{"compound": "single Mo adatom on Cu(100) with 0.25 ML Cr substituted into the top layer", "method": "r2SCAN+rVV10", "remark": "not checked against measurements; functionals disagree on its spin; the added element's arrangement is assumed", "ΔE_hop, easy direction [eV]": 0.498, "surface migration energy by the hopping mechanism, second easiest direction [eV]": 0.665}
{"compound": "single Mo adatom on Al(111) with 0.25 ML Ga substituted into the top layer", "method": "PBEsol", "remark": "not checked against measurements; the adatom is metastable, as it's lower once it enters or rearranges the surface; functionals disagree on its spin; the added element's arrangement is assumed", "ΔE_hop, easy direction [eV]": 0.442, "barrier for replacement of a surface-layer atom by the adatom (exchange process) [eV]": 0.034}
{"compound": "a single W adatom on Mo(110) with Mn in a quarter of its top layer", "method": "RPBE", "remark": "not checked against measurements; the added element's arrangement is assumed", "ΔE_hop, easy direction [eV]": 0.893, "barrier for replacement of a surface-layer atom by the adatom (exchange process) [eV]": 1.723}
{"compound": "individual Al atom on an uncovered ZrN(100) substrate", "method": "RPBE", "remark": "the same calculation in r2SCAN+rVV10 missed its lab check on barriers; the program warned about an electronic state", "ΔE_hop, easy direction [eV]": 1.044}
{"compound": "Mn monomer on Pt(100)", "method": "r2SCAN+rVV10", "remark": "this method missed its lab check on barriers", "ΔE_hop, easy direction [eV]": 0.901, "barrier for replacement of a surface-layer atom by the adatom (exchange process) [eV]": 0.762}